At the r2SCAN+rVV10 level, P-1 HfZrO4(001) [baddeleyite (001)] on P21/c La2Si2O7(011) shows a work of separation of 1.27 J/m², a shortest distance across of 2.14 Å and an interface dipole of 2.43 eV.
According to r2SCAN+rVV10, Sc2S3(001) with a GeS(001) overlayer has a work of separation of 0.44 J/m², a shortest distance across of 2.76 Å and an interface dipole of -0.05 eV.